HSE06 hybrid DFT predicts that C_O + H near the interface of amorphous HfO2 on amorphous InGaZnO4 (3.1 Å into the amorphous InGaZnO4 from interface 1) (remark: one site in one model; a metastable level; the glass itself may hold the carrier; the passivant doesn't stay bonded at the defect; includes a wider rearrangement of the stack; an unsure charge correction; its depth differs with its charge; this method missed its lab check) has a (+6/+5) charge transition level above the a-InGaZnO4 VBM of 0.66 eV.

PBEsol ΔSCF on r2SCAN geometries gives an O atom (bonded to 3 Hf at 1.97 to 2.28 Å; 2.5 Å from the defect's centre; 4.2 Å into the amorphous HfO2 from the electrode's outer plane) at an O vacancy (2.2 Å into the amorphous HfO2 from the electrode's outer plane) in a stack of amorphous HfO2 between TiN(001) electrodes (remark: atoms' shifts narrowly missed their lab check; one small model of the interface; the stack has a lower, rebuilt form; includes a wider rearrangement of the stack; atoms move off their sites) a defect-induced shift in the O 1s binding energy of the same atom of 0.00 eV, an initial-state O 1s binding energy shift relative to the same atom in the defect-free structure of 0.02 eV and an O 1s chemical shift due to final-state effects, relative to the same atom in the defect-free system of -0.02 eV.

HSE06 hybrid DFT predicts that the P_Ge–Vac_Ge center in germanium (Ge) (net spin 0 μB at charge -1 and 1 μB at charge -2) (remark: the spin is unsure; depends on the cell's size; such energies were too low in their lab check) has a vertical transition energy for radiative electron capture, initial charge state -1 of 0.29 eV, a vertical absorption energy for exciting an electron from the defect at charge -2 to the conduction band of 0.43 eV, a vertical emission energy for radiative hole capture at charge state -2 of 0.36 eV and a vertical photoionisation energy for hole release from charge state -1 of 0.50 eV.

r2SCAN meta-GGA gives an O atom (neighbours Ga at 1.86 Å (which has 5 O), In at 2.19 Å (6 O), In at 2.23 Å (4 O), In at 2.24 Å (6 O); 3.26 Å from the defect) at an O vacancy holding one H (charge -1; as H on metal; the missing O was bonded to 4 In; nearest metals In at 2.0 Å, In at 2.3 Å, In at 2.3 Å, In at 2.3 Å and In at 3.6 Å) in amorphous ternary oxide containing indium and gallium in a mole ratio of 3 to 1 (remark: not checked against measurements; a learned potential made the glass; it may ionize in a larger cell; metals trap two of the electrons, and in HSE06 such forms are almost never as stable as charge +1; without the cell's charged background, about 0.2 eV higher per unit of positive charge; with the core hole its sign may differ) an initial-state ΔBE(O 1s) vs. the O mean in the defect-free film of -0.51 eV and a defect-induced initial-state shift in the O 1s binding energy of the same atom of -0.94 eV.

harmonic transition-state theory on optB88-vdW//rev-vdW-DF2 gives the dissociation of surface-bound SiI3OC(CH3)(CHC(CH3)(O)) into surface-bound acetylacetonate (acac) and SiI3 on Ni/Si-terminated NiSi(010) (axes b < a < c) (acac: acetylacetonate) (remark: the same calculation in rev-vdW-DF2 missed its lab check on barriers; a lower, chelated state may have been missed; it probably has a faster way to split; only an estimate, as no saddle converged) a log10 of the forward rate constant in s⁻¹ at 200 °C of 12.2, a log10 of the forward rate constant in s⁻¹ at 300 °C of 12.4 and a log10 of the forward rate constant in s⁻¹ at 400 °C of 12.6.

r2SCAN+rVV10//rev-vdW-DF2 predicts that the surface reaction SiH2I2_ad → SiHI2_ad + H_ad on Si-terminated Mo3Si(110) in the presence of 17.0 coadsorbed O per nm² (1.35 nm² cell) (remark: the same calculation in rev-vdW-DF2 missed its lab check on clean surfaces' barriers; the surface itself rearranges; the layer rearranges into a lower form than its reference; it may split as it lands; the layer has a lower arrangement that the search missed; the barrier may be too high, as the path starts above the reactants' lowest state; the saddle has no imaginary mode on a rigid slab; counts from the reactant's rearranged layer; the top may be too high, as its layer is in a higher form than the reactant's; the search may have missed a lower arrangement of the layer; may include a further rebuilding of the surface; the saddle is mainly another motion than the bond's breaking) has an activation energy from the adsorbed reactant of 1.42 eV.

r2SCAN+rVV10 predicts that single Pb atom on freestanding pristine monolayer 1T-PtS2 (where it lands) (remark: this method missed its lab check) has an out-of-plane distance from the center plane of the sheet of 3.19 angstrom.

DD-PBE0 on HSE06 geometries gives the Nb_Zr–Vac_O center in monoclinic zirconium oxide in P2_1/c, #14 (charge -2, spin 1/2, on the O site with 4 Zr at a mean 2.21 Å, about C1 symmetry, nucleus: O with 3 Zr at 2.04 to 2.17 Å, 3.55 Å from the atom with the most spin) (remark: the sign means little, as η is near 1) an eQV_zz/h at the ¹⁷O nucleus of 0.77 MHz.

r2SCAN meta-GGA predicts that the C_O–Ga_In center in c-indium sesquioxide (charge +2, C1 symmetry, local vibrational mode: the highest of 3 found about its light atoms, an asymmetric O-C-O stretch) (remark: its lab check passed, but had no case like this) has a ¹²C→¹³C isotope shift of the harmonic frequency for the defect's C atom of -38.2 cm^-1.

r2SCAN meta-GGA predicts that diffusion of the interstitial Cu along the Σ17 (410)[001] symmetric tilt grain boundary in rock-salt TiN (remark: not checked against measurements; not relaxed in its magnetic state) has an E_seg relative to the same defect in bulk TiN (negative = bound) of -7.25 eV.

PBEsol ΔSCF on r2SCAN+rVV10 geometries predicts that a Ta atom (in C16H40N4Ta, which has no bond to the surface; bonded to 4 N) of reacted Ta(NtBu)(NEt2)3 (turned into C16H40N4Ta (with H from the slab, with no bond to the surface)) on Ru(0001) surface with a monolayer of hydrogen adsorbed at fcc hollow sites (coverage 0.63 per nm²) (remark: not checked against measurements; other products may be lower; a charge-transfer final state, so the main line may lie higher; less sure for a transition metal in a compound) has a core-level Ta 4f7/2 binding-energy shift (relative to Ta bonded to 4 N in gaseous Ta(NtBu)(NEt2)3, after adding the adsorbate-free surface's work function) of 1.06 eV.

r2SCAN meta-GGA predicts that the point defect Re_Mo in 2H-molybdenum(IV) sulfide (net spin 0 μB at charge +1 and 1 μB at charge 0) (remark: such energies were too low in their lab check) has a vertical absorption energy for exciting an electron from the defect at charge 0 to the conduction band of 0.38 eV and a vertical emission energy for radiative hole capture at charge state 0 of 0.61 eV.

RPBE//r2SCAN+rVV10 gives the etch step H(g) → H (on the site's neighbour N), with none of the surface's bonds parted (the first reaction of H• near the Si-N back bond (to *NH) of (*N)2(*NH)SiF) on amorphous Si3N4 surface with 4.3 F/nm² and 4.3 NH/nm² (near the site: one N that starts bonded to H at 1.01, Si at 1.69 and Si at 1.71 Å, 1.16 nm² cell) (remark: not checked against measurements; one patch of a glass that a learned potential made; one site of one small amorphous model; the surface is metastable, as it has a lower form) an adsorption energy of the pre-reaction complex (negative if exothermic) of 0.13 eV.

DD-PBE0 on HSE06 geometries gives Tc on Zn's site in wurtzite ZnO in P63mc (charge +1, spin 2, about Cs symmetry, nucleus: Zn with 4 O at 1.95 to 1.96 Å, 3.41 Å from the atom with the most spin, mean of 2 alike) a quadrupole coupling constant of ⁶⁷Zn of 6.40 MHz and a local spin population from Voronoi analysis of 0.010 electrons.

HSE06-D3(BJ)//r2SCAN+rVV10 predicts that the reaction O-H* + GeCl4 → O-GeCl3* + HCl (first ligand exchange) on hydroxylated m-HfO2(-111) with 2.3 terminal and 2.3 bridging OH per nm² (1.31 nm² cell) (remark: r2SCAN+rVV10 missed its lab check on barriers; other bonds change too; the path ends above the lowest product, and the step's own rise may be far lower; the saddle may be that of another motion) has an overall energy barrier including desorption (largest rise from any state to a subsequent one) of 1.82 eV.

r2SCAN meta-GGA gives oxygen vacancy near the a-La2O3/a-SiO2 interface (3.1 Å into the amorphous La2O3 from interface 1, at a site bonded to 4 La) (remark: one site in one model; a lower structure may be missing; the same calculation in HSE06 missed its lab check) a U_eff (q = +1) of 0.30 eV.